Computed values

At the r2SCAN level, D019 Ir3W(0001) surface shows a vacuum work function of 5.4 eV.

At the PBEsol level, the (210) surface of antiperovskite La3AlN in Pm-3m shows a vacuum work function of 2.6 eV.

According to r2SCAN, kagome iron germanide(10-13) surface has a vacuum work function of 4.7 eV.

At the r2SCAN level, Ni4Nb5P4(3 0 1) surface in I4/m (nonmagnetic calculation) shows a vacuum work function of 4.3 eV.

At the r2SCAN level, MgTb2Ge2(3 1 0) surface in P4/mbm shows a vacuum work function of 3.6 eV.

According to r2SCAN, Pb3CuHf5(11-20) surface in P6_3/mcm has a vacuum work function of 4.2 eV.

At the r2SCAN level, AlSr3Ge2(0 0 1) surface in C2/m shows a vacuum work function of 2.4 eV.

According to r2SCAN, Pt2LaGe2(3 0 2) surface in P2_1/c has a vacuum work function of 4.0 eV.

According to PBEsol, AlB2-type tantalum diboride(10-11) surface in P6/mmm has a vacuum work function of 4.5 eV. Measurements on TaB2 (P6/mmm) find a work function of 4.09 eV (298 K).

According to r2SCAN, the (013) surface of Tb2Ni2Zn in Immm (no spin) has a vacuum work function of 3.2 eV.

According to r2SCAN, PdSrBa2(1 2 0) surface in Pnma has a vacuum work function of 2.3 eV.

At the PBEsol level, CuTi3O(0 1 0) surface in Cmcm shows a vacuum work function of 3.9 eV.

According to r2SCAN, Ta4GeB(1 0 0) surface in P4/mcc has a vacuum work function of 4.5 eV.

According to PBEsol, the (010) surface of La3Si in Pnma has a vacuum work function of 2.7 eV.

According to PBEsol, PtTi6Sb(2 0 1) surface in Pm-3 has a vacuum work function of 4.0 eV.

At the r2SCAN+rVV10 level, Cd3RhK(0 0 1) surface in Imma shows a vacuum work function of 3.4 eV.